DFT results

According to r2SCAN+rVV10, Zn3O2Se (P21/c, #14) has a net spin moment of 0.00 μB per atom.